Si₈C₅Ge₃ (space group Cm)
functional: r²SCAN
lattice constant a: 22.05 Å
unit-cell parameter b: 3.309 Å
cell parameter along the c axis: 6.051 Å

Ca2CdAsBi (space group Cmc21)
functional: HISS+SOC
theoretical band-gap energy: 0.75 eV

CdSnSb2, (110) film, about 14 Å thick, with P for the outermost Sb
functional: HSEsol
theoretical direct band gap: 0.946 eV

double perovskite YSr₂SbO₆(010) slab, slab thickness = 8.8 Å
functional: HSE
E_vac − E_VBM: 6.60 eV

Ca₂RhGeSn (space group C2/m)
functional: HSEsol
electronic DOS in a window of about ±0.2 eV centered on the Fermi energy: 0.311 states/eV per atom

NaKRbSb(110) slab (space group F4̄3m), slab thickness = 11.5 Å
functional: GGA-PBEsol
conduction band minimum below the vacuum level: 2.25 eV

orthorhombic MgGeN₂, substitutional silicon impurity at the nitrogen site (Si_N) (site 2 of 2), 1 in every 16 substituted
functional: HSE
remark: doubtful
substitution energy: 5.16 eV

PdZrHfMg(110) slab (space group P4mm), slab thickness = 6.9 Å
functional: rev-vdW-DF2
electronic DOS in a window of about ±0.2 eV centered on the Fermi energy: 1.000 states/eV per atom

NiCoRh₈ (space group P2/m)
functional: WC
total magnetic moment per atom: 0.27 Bohr magnetons per atom

beta-FeLiPO₄, neutral phosphorus on the lithium site (P_Li), relative to the pure elements, supercell of 28 atoms
functional: TM
remark: doubtful: it includes the strain energy of another functional's geometry
formation energy: 6.57 eV

K2NiF4-type Ca₂SiO₄, substitutional potassium impurity at the calcium site (K_Ca), 1 in every 10 substituted
functional: r²SCAN
remark: doubtful: the moment doesn't fit the electron count, so bands are partly filled on this k-mesh
cell spin magnetic moment: 0.703 Bohr magnetons
highest spin magnetic moment among all atomic sites: 0.056 Bohr magnetons

TiMo3Se8 (space group P-6m2)
functional: rVV10
electronic DOS in a window of about ±0.4 eV centered on the Fermi energy: 0.203 states/eV per atom

Ru₄Sb₃AsS₄ (space group P1)
functional: GGA-PBEsol
atomic volume: 17.6 Å3/atom

Ir₃ZrB₄ (space group P6₃/m), substitutional hafnium impurity at the zirconium site (Hf_Zr), x_Hf = 25%
functional: GGA-PBEsol
electronic DOS in a window of about ±0.4 eV centered on the Fermi energy: 0.274 states/eV per atom

Ca8Zn6CdIn (space group Cmmm)
functional: r²SCAN
ρ_calc: 3.839 g cm⁻³
nearest-neighbor distance averaged over all atoms: 3.191 Å
lattice constant a: 7.447 Å
unit-cell parameter b: 14.89 Å
cell parameter along the c axis: 7.333 Å
mean separation ⟨d⟩ between indium and its 8 closest neighbors: 3.242 Å

MoTaSe₄ (space group Pm)
functional: r2SCAN+D3(BJ)
electronic DOS in a window of about ±0.2 eV centered on the Fermi energy: 0.481 states/eV per atom

FeRbCs₂F₆(110) slab (space group Fm3̄m), slab thickness = 6.5 Å
functional: CHGNet 0.3.0 (machine-learned potential)
E_surf: 0.22 J/m²

ordered Sc₀.₅In₀.₅N(100) slab (space group Pmma), slab thickness = 11.3 Å
functional: vdW-DF-cx
work function φ: 3.69 eV

CoRhSrO₆ (space group P312), neutral interstitial cobalt (Coᵢ), relative to the pure elements, supercell of 27 atoms
functional: GGA-PBEsol
formation energy: -3.49 eV

SnGaBaSb₃ (space group P2₁/m)
functional: GGA-PBEsol
formation energy: -0.34 eV/atom

Ta2O5 (space group Cmmm)
functional: r2SCAN+SOC
theoretical largest energy gap near the Fermi level: 2.586 eV
theoretical HOMO-LUMO energy gap ΔEHL: 2.586 eV
observed: Ta2O5 (phase not stated): band gap = 3.9 eV

IrLaGe(112̄0) slab (space group P6₃/mmc), slab thickness = 8.5 Å
functional: HSE
theoretical band-gap energy: 0.00 eV
observed: bulk IrLaGe (tI12 (LaPtSi), I41md): band gap = 0 eV (a metal, no gap)

Ca2MnSbO6 (space group P21/m), Co substituting for Mn, 1 in 4
functional: r²SCAN
remark: not the ground state
lattice constant a: 5.435 Å
unit-cell parameter b: 7.682 Å
cell parameter along the c axis: 5.560 Å
average distance from the dopant site to its 4 nearest neighbors: 2.047 Å
per-atom volume change ΔV/V0: -1.172 %

CdKCO₃F (space group P6̄c2), substitutional nitrogen impurity at the oxygen site (N_O), 1 in every 18 substituted
functional: GGA-PBEsol
substitution energy: 4.41 eV